Computed values

At the r²SCAN level, a (11-20)-oriented surface of hexagonal ordered ScTe0.5Se0.5 (P6_3/mmc, No. 194) (9.7-Å-thick slab) shows a surface energy of 0.9 J/m². According to WC, the (001) surface of Ba2Si (Pnma) (14.9 Å film) (remark: doubtful: it includes the strain energy of another functional's geometry) has a surface energy of 0.5 J/m². At the MS0 level, a (1 0 0)-oriented surface of orthorhombic Y3Cu2 (Cmmm, No. 65) (8.9-Å-thick slab) (remark: doubtful: it includes the strain energy of another functional's geometry) shows a surface energy of 1.2 J/m². According to PET-OMat-S (machine-learned potential), a (0 1 0)-oriented surface of monoclinic AgZnInTe3 (Cm, No. 8) (6.7-Å-thick slab) has a surface energy of 0.2 J/m².